## 4H-SiC, vanadium substitutional on C, 4H polytype, quasi-cubic (k) C site, charge +3, V relaxed off the site, like an interstitial beside a vacancy, no free-carrier scattering, 1e20 defects/cm³, averaged over directions
r2SCAN + T-matrix and Boltzmann transport results
remark: this method missed its lab check on dopants that give free carriers; the defect's scattering is probably a little low
κ_lat at 300 K with the defect modeled as a pure force-constant perturbation: 161 W/(m K)